First-principles data

At the r²SCAN on HSE06 geometries level, a Si atom occupying an Al lattice site adjacent to an interstitial H atom in α-alumina (charge -1, spin 1/2, about C3 symmetry) shows a summed spin population Σρ(Al) of 0.02 electrons, a summed spin population Σρ(H) of 0.01 electrons, a summed spin population Σρ(O) of 0.41 electrons and a summed spin population Σρ(Si) of 0.56 electrons.